With HISS, we obtain for GeSi2(0 1 0) surface in P21/m, #11 (7.8 Å film, hydrogen-capped) a calculated E_gap of 2.22 eV.
Calculations on a Bi-on-Te substitution (site 2 of 2) in Cd2Mg2STe3 in C2, #5 (1 in 12) with r2SCAN yield a total spin magnetic moment of the cell of 1 Bohr magnetons and a largest atomic spin magnetic moment of 0.334 Bohr magnetons.
With HSE06, we obtain for Nb7NiZr in Imm2, #44 a DOS within ~0.4 eV of EF of 0.785 states/eV per atom and an excess enthalpy over a mechanical mixture of I4/mmm Zr8Ni and I4/mmm Nb8Ni of 36.20 meV/atom.
In experiments on undoped AgGaS2 (chalcopyrite, I-42d), the band gap is 2.64 eV. With OFR2, we obtain for Zn substituting for Ag in chalcopyrite AgGaS2 in I-42d (25% Zn) a calculated largest spacing between adjacent energy levels near the Fermi level of 0.765 eV and a calculated ε(lowest unoccupied) − ε(highest occupied) of 0.000 eV.
Calculations on Ga2Al3Sb5 in Cm with PBEsol yield a cell volume per atom of 29.0 Å³ per atom.
With r2SCAN, we obtain for Se substituting for P in Ti4N2PSb in P-6m2 (1 in 4) a cell parameter a of 3.219 Å, a c lattice constant of 11.96 Å, a doped-site bond distance d_avg, averaged over the 6 nearest neighbours of 2.570 Å and a lattice volume change on a per-atom basis of 0.842 %.
Calculations on an Y-on-Sc substitution (site 3 of 4) in Ga3Sc5 in C2/m, #12 (1 in 20) with HSE06 yield a DOS within ~0.4 eV of EF of 0.539 states/eV per atom.
Calculations on Ta6Mo2W3Co in Immm with HSE06 yield a formation energy of -0.08 eV per atom.
With r2SCAN, we obtain for Ba3CaMg(0 0 1) surface in Cmcm, #63 (6.2 Å film) a DOS within ~0.2 eV of EF of 1.190 states/eV per atom.
Calculations on GePrSi in Imma, #74 with rMS-RPBEl (remark: doubtful: the cells may differ in a second way, such as a distortion that only some of them made, so their differences needn't come from the stated change) yield a net magnetic moment μ of 0.76 μB/atom.
With HSE06, we obtain for Ba2Cl6Sr(1 1 0) surface in Immm, #71 (8.2 Å film) a calculated E_gap of 6.52 eV.
Calculations on Zr substituting for Y in SrYIr4 in F-43m (1 in 4) with HSE06 yield a DOS within ~0.4 eV of EF of 0.533 states/eV per atom.
Calculations on a (1 0 0)-oriented surface of sodium monouranate (Na2UO4) in Pbam, #55 (14.2 Å film) with LDA+SOC yield an ionization potential (IP) of 5.76 eV.
With OFR2, we obtain for FeRh2Ti3(1 0 1) surface in P4/mmm, #123 (11.2 Å film) a DOS within ~0.2 eV of EF of 0.772 states/eV per atom.
Calculations on Sc4ZrZn in P4/mmm with HSE06 (remark: doubtful: it includes the strain energy of another functional's geometry) yield a formation energy of -0.11 eV per atom.
Calculations on AsCuZn(1 1 0) surface in F-43m, #216 (10.1 Å film) with r2SCAN yield a γ_surf of 0.82 J/m².